compound; symmetry; theory; result
monoclinic Y2NiRhO6; C2/m, #12; r²SCAN+U; volume 11.4 Å³/atom
Tl2HfTe3O12; R-3m; DFT-r2SCAN; "average net Bader charge per Tl atom 0.88 e; average net Bader charge per Hf atom 2.77 e; average net Bader charge per Te atom 3.53 e; average net Bader charge per O atom -1.26 e"